Computed values

formula, symmetry, case, functional, remark, result
hexagonal Co3Ta2Si, #194, "(10-10) facet, 8.3 Å thick layer", DFT-HSE06, doubtful: it includes the strain energy of another functional's geometry, γ_surf 3.2 J m⁻²
monoclinic CuPdTe4, #10, "tellurium-site phosphorus (next to 1 Cu and 2 Pd), 1 of 32 replaced", DFT-r2SCAN, -, density of states within about 0.4 eV of the Fermi energy 0.486 states/eV per atom
MgVI4, P2/m, "sheet, 2 layers", rVV10, -, calculated VBM–CBM gap 1.2 eV
orthorhombic PdSr2O4, #55, "oxygen-site chlorine (next to 1 Pd), 1 of 16 replaced", TASK, -, M_tot per cell 0.998 μ_B; largest on-site spin moment 0.493 μ_B
α-Zn3P2, #137, "phosphorus-site tellurium (site 1 of 3), 1 of 16 replaced", DFT-r2SCAN, -, a-axis lattice constant 8.098 Å; length of lattice vector c 11.39 Å; average distance from the dopant site to its 4 nearest neighbors 2.649 Å; relative change in volume per atom 2.156 %
rhombohedral Cu9HfMg2, #166, -, DFT-HSE06, -, density of states within about 0.4 eV of the Fermi energy 0.404 states/eV per atom
orthorhombic ordered Mg0.5Zn0.5Se, #26, -, DFT-r2SCAN, -, E_form -1.1 eV atom⁻¹
MgIn7, Fm-3m, "Ca substituting for Mg, 1 in 4", DFT-PBEsol, -, ΔE_sub -1.1 eV
tetragonal Ni4Rh3, #139, -, DFT-PBEsol, -, density of states within about 0.2 eV of the Fermi energy 1.636 states/eV per atom; spin polarization near E_F -25.98 %; Voigt–Reuss–Hill shear modulus 117.3 GPa; E_Hill 303.0 GPa; elastic stiffness constant C11 418.1 GPa; elastic stiffness constant C12 140.0 GPa
tetragonal ordered Zr0.625Ti0.375N, #123, "zirconium-site niobium (site 3 of 3), 20% Nb-doped", r2SCAN+rVV10, -, density of states within about 0.4 eV of the Fermi energy 0.377 states/eV per atom
tetragonal ZnPtRhHf, #119, "neutral platinum antisite on the zinc site, 32 atoms per supercell", MS-B86bl, -, density of states within about 0.4 eV of the Fermi energy 0.304 states/eV per atom
tetragonal NiPt4Fe4, #139, "(100) facet, 8.1 Å thick layer", DFT-HSE06, -, magnetic moment 1.7 μB/atom
orthorhombic Pt2MgCa2, #71, "(100) facet, 6.4 Å thick layer", DFT-r2SCAN, -, γ_surf 1.1 J m⁻²
monoclinic Cu2Au5, #15, "(001) facet, 3.6 Å thick layer", r2SCAN+SOC, -, calculated VBM–CBM gap 0.0 eV
trigonal GaRbSbH, #156, "(11-20) facet, 6.5 Å thick layer", r2SCAN+D4, -, electron affinity χ 2.6 eV
monoclinic BiCa2F, #14, "(001) facet, 3.4 Å thick layer", PET-MAD-S 1.6+D3(BJ) (machine-learned potential), -, γ_surf 0.6 J m⁻²
rhombohedral Al6Ge5, #167, "aluminum-site silver, 1 of 24 replaced", DFT-HSE06, doubtful, ΔE_sub 1.4 eV
Rh2O3(II)-type Fe2O3, -, "oxygen-site carbon (site 1 of 2), 1 of 24 replaced", DFT-PBEsol, doubtful, ΔE_sub 4.2 eV
tetragonal VSi2, #139, "neutral interstitial hydrogen, V-rich environment, 27 atoms per supercell", SevenNet-0 (machine-learned potential), -, energy of formation 1.0 eV
tetragonal TiZr2Si2, #127, "(100) facet, 6.8 Å thick layer", DFT-HSE06, -, calculated VBM–CBM gap 0.0 eV
orthorhombic AgAu2, #63, "(100) facet, 10.2 Å thick layer", EAM (force field), -, γ_surf 1.0 J m⁻²
cubic GaCoIrSc, #216, "(110) facet, 12.9 Å thick layer", DFT-PBEsol, -, γ_surf 1.9 J m⁻²
monoclinic Sc3Te2Se2, #12, "(110) facet, 11.1 Å thick layer", DFT-r2SCAN, -, electron work function 4.2 eV
hexagonal Ga2S3, -, "gallium-site lead (site 2 of 2), 1 of 12 replaced", DFT (LDA), doubtful, M_tot per cell 0.232 μ_B; largest on-site spin moment 0.082 μ_B
rhombohedral Hf8C4N, #166, -, DFT-r2SCAN, -, calculated VBM–CBM gap 0.0 eV
rhombohedral PtMn3S8, #166, "2D sheet, 1 monolayer", SevenNet-l3i5 (machine-learned potential), doubtful: it includes the strain energy of another functional's geometry, E_form -0.5 eV atom⁻¹
tetragonal AgY4Cd3, #123, -, SG4, -, density of states within about 0.4 eV of the Fermi energy 0.925 states/eV per atom
tetragonal Ga4CoIr3Y2, #115, "neutral gallium vacancy (site 3 of 3), 30 atoms per supercell", DFT-r2SCAN, -, density of states within about 0.4 eV of the Fermi energy 0.534 states/eV per atom
hexagonal Al3Ir, #194, "aluminum-site indium (3-fold site), 1.85% In-doped", rev-vdW-DF2, "doubtful: the cells may differ in a second way, such as a distortion that only some of them made, so their differences needn't come from the stated change", density of states within about 0.4 eV of the Fermi energy 0.204 states/eV per atom
tetragonal ScCaSe2, #129, "(100) facet, 7.9 Å thick layer", vdW-DF-cx, -, electron work function 2.5 eV
NaSnBr3, Cmc21, "sheet, 2 layers", r2SCAN+rVV10, -, calculated VBM–CBM gap 2.6 eV
CaF2, Pnma, "neutral F interstitial, 48-atom cell", r2SCAN+D3(BJ)-ATM, -, M_tot per cell 1 μ_B; largest on-site spin moment 0.480 μ_B